Calculated properties

According to r2SCAN meta-GGA, vacancy-mediated Sn diffusion in NbN in P-6m2 (occupying the N lattice site, associated with a missing N atom) has a Bader charge of Sn (at the transition state) of -0.20 e, a magnetic moment of Sn (at the transition state) of 0.02 μB, a relaxation volume (at the transition state) of 22.6 Å³, a shortest Sn-N distance (at the transition state) of 2.20 Å and a shortest Sn-Nb distance (at the transition state) of 2.41 Å.

According to r2SCAN meta-GGA, tin interstitial in amorphous La2O3 (charge state q = +2, arithmetic mean over cells) (remark: a learned potential made the glass) has a Bader charge of Sn (at the start of migration) of 1.23 e, a net spin moment (at the start of migration) of 0.0 μB, a distance from Sn to its nearest atom (at the start of migration) of 2.04 Å and a strain energy of the glass (at the start of migration) of 1.66 eV.

At the r2SCAN meta-GGA level, Sn on Al's site in Ti2AlC in P63/mmc shows a Bader charge of Sn of -1.27 e, a magnetic moment of Sn of 0 μB, a relaxation volume of 3.7 Å³, a shortest Sn-Ti distance of 2.90 Å and a shortest Sn-Al distance of 3.14 Å.

At the r2SCAN meta-GGA level, vacancy-mediated Sn diffusion in MoC in P-6m2 (occupying the C lattice site, associated with a missing C atom) shows a Bader charge of Sn (in the lowest state) of -0.03 e, a magnetic moment of Sn (in the lowest state) of 0 μB, a relaxation volume (in the lowest state) of 19.4 Å³, a shortest Sn-Mo distance (in the lowest state) of 2.42 Å and a shortest Sn-C distance (in the lowest state) of 2.96 Å.